With PBE+D3(BJ), we obtain for CuSnO$_2$ (copper tin oxide) (space group P4mm) a D$_{calc}$ of 5.811 g/cm³, a mean NN distance of 2.031 Å, a lattice parameter a of 3.846 Å, a unit-cell edge length c of 4.138 Å and an average of the 4 shortest interatomic distances from the Cu site of 1.954 Å.
With PET-MAD-S 1.6+D3(BJ) (machine-learned potential), we obtain for ordered Ga$_2$P$_{0.5}$Sb$_{0.5}$Bi (space group I-42m) (at 1 GPa) a volume of 26.9 Å^3/atom.